With r²SCAN, we obtain for monoclinic Fe3Pd8 (C2/m, no. 12) a formation energy of -0.2 eV/atom.

Calculations on triclinic CrV5F24 (P-1, no. 2) with PBE0 yield a formation energy of -3.0 eV/atom.

Calculations on monoclinic CaAlGeN3 (Cc, no. 9) with r²SCAN yield a formation energy of -1.1 eV/atom.

With r²SCAN, we obtain for hexagonal Ta3GaC2 (P63/mmc, no. 194) a formation energy of -0.6 eV/atom.

With r2SCAN+D4, we obtain for orthorhombic ordered Hf2.5Ti0.5Te2 (Cmmm, no. 65) a formation energy of -0.7 eV/atom.

Calculations on Ca3BN3 (P4/mmm) with r²SCAN yield a formation energy of -1.3 eV/atom.

Calculations on tetragonal AcAl4 (I4/mmm, no. 139) with r²SCAN yield a formation energy of -0.3 eV/atom.

With r²SCAN, we obtain for hexagonal ordered Mg0.25Zn0.75O (P63mc, no. 186) a formation energy of -1.9 eV/atom.

With r2SCAN+rVV10, we obtain for hexagonal Lu2O2Se (P63/mmc, no. 194) a formation energy of -3.4 eV/atom.

With r²SCAN, we obtain for tetragonal YSi3 (I4/mmm, no. 139) a formation energy of -0.3 eV/atom.

Calculations on CuAl2O4 (I41/amd) with r2SCAN+U+rVV10 yield a formation energy of -2.6 eV/atom. In experiments on CuAl2O4 (Fd-3m), the formation enthalpy is -1823 kJ/mol, or -2.6984 eV/atom (298 K).

Calculations on HfSeS (P-3m1) with r²SCAN yield a formation energy of -1.7 eV/atom.